Calculated properties

- SrHf5(110) slab [P2/m, No. 10], film 8.3 angstroms in thickness: PBEsol WF 3.05 eV